Relaxed structures from a DFT study of the reaction PtCl2(CO)2* → PtCl2(CO)* + CO* on Si-terminated PtSi(011) (axes b < a < c) precovered with 2.5 H per nm²

They can include metastable forms and reference structures, such as a clean host or a free molecule. Learned potentials proposed many of the starting structures, and made any amorphous part.

A slab (H4Pt48Si48), relaxed in rev-vdW-DF2 with the first 48 atoms held:
100
Lattice="13.2958 0 0 -5.9615 11.8844 0 0 0 25" pbc="T T F"
Si 6.135 1.099 6
Si 12.101 1.52 6
Si 1.321 4.07 6
Si 7.286 4.491 6
Si -3.494 7.041 6
Si 2.472 7.462 6
Si 4.988 10.012 6
Si -2.342 10.433 6
Pt 3.877 0.831 6.859
Pt 8.06 2.352 6.859
Pt -0.938 3.802 6.859
Pt 3.245 5.323 6.859
Pt 7.544 6.773 6.859
Pt -1.569 8.294 6.859
Pt 2.729 9.744 6.859
Pt 6.912 11.265 6.859
Pt 10.164 0.376 7.21
Pt 1.167 1.826 7.21
Pt 5.35 3.347 7.21
Pt 9.648 4.797 7.21
Pt 0.535 6.318 7.21
Pt 4.834 7.768 7.21
Pt -4.279 9.289 7.21
Pt 0.019 10.739 7.21
Si 7.906 0.108 8.069
Si 10.422 2.658 8.069
Si 3.091 3.079 8.069
Si 5.607 5.629 8.069
Si -1.723 6.051 8.069
Si 0.793 8.601 8.069
Si 6.758 9.022 8.069
Si -4.021 11.572 8.069
Si 4.608 0.151 9.099
Si 7.124 2.701 9.099
Si -0.206 3.122 9.099
Si 2.31 5.672 9.099
Si 8.275 6.093 9.099
Si -2.505 8.643 9.099
Si 3.461 9.065 9.099
Si 5.977 11.615 9.099
Pt 0.567 0.984 9.958
Pt 4.866 2.433 9.958
Pt 9.049 3.955 9.958
Pt 0.051 5.405 9.958
Pt 4.234 6.926 9.958
Pt 8.533 8.376 9.958
Pt -0.58 9.897 9.958
Pt 3.719 11.347 9.958
Pt 6.948 0.475 10.264
Pt 11.169 1.966 10.259
Pt 2.132 3.443 10.261
Pt 6.363 4.935 10.271
Pt -2.682 6.413 10.256
Pt 1.551 7.903 10.263
Pt 5.79 9.389 10.264
Pt -3.264 10.872 10.265
Si 2.852 1.299 11.112
Si 8.939 1.641 11.121
Si -1.978 4.269 11.119
Si 4.124 4.606 11.097
Si 6.517 7.245 11.075
Si -0.687 7.573 11.098
Si 1.703 10.213 11.111
Si 7.787 10.564 11.075
Si -0.452 1.219 12.3
Si 5.501 1.663 12.292
Si 8.018 4.186 12.282
Si 0.671 4.632 12.285
Si 3.197 7.175 12.309
Si 9.157 7.596 12.299
Si -1.616 10.148 12.292
Si 4.364 10.557 12.274
Pt 10.522 0.981 13.044
Pt 1.519 2.429 13.022
Pt 9.991 5.407 13.026
Pt 5.192 8.353 13.045
Pt 0.37 11.342 13.02
Pt 5.682 3.962 13.094
Pt 0.87 6.934 13.098
Pt -3.942 9.895 13.07
Pt 3.559 0.439 13.218
Pt 7.803 1.904 13.191
Pt -1.265 3.396 13.207
Pt 2.984 4.874 13.158
Pt 7.214 6.367 13.161
Pt -1.821 7.847 13.166
Pt 2.423 9.357 13.217
Pt 6.671 10.801 13.152
Si 1.282 0.167 14.109
Si 3.785 2.727 14.132
Si -1.042 5.693 14.143
Si 4.946 6.125 14.116
Si 7.441 8.665 14.122
Si 0.136 9.101 14.104
Si 2.647 11.639 14.141
Si 9.75 3.139 14.168
H 0.987 0.352 15.564
H 4.638 6.268 15.572
H 7.707 8.467 15.582
H -0.157 9.267 15.561
